Compound & Symmetry & Method & Highest zone-center phonon frequency with LO-TO splitting [cm⁻¹] \\
\hline
Rb2ZrF6 & P-3m1 & B3LYP & 570 \\